Simulation summary

* Ti3NiPd3As4 (Pm): r²SCAN PDOS(E_F) of titanium 3d orbitals per eV per atom of Ti 0.51, PDOS(E_F) of nickel 3d orbitals per eV per atom of Ni 0.23, PDOS(E_F) of palladium 4d orbitals per eV per atom of Pd 0.077, PDOS(E_F) of arsenic 4s orbitals per eV per atom of As 0.004, PDOS(E_F) of arsenic 4p orbitals per eV per atom of As 0.073